r2SCAN meta-GGA predicts that Er on In's site in InAl3P4 (P-43m) (an ordered alloy) has a Bader charge of the Er atom (defect charge 0) of 1.76 e.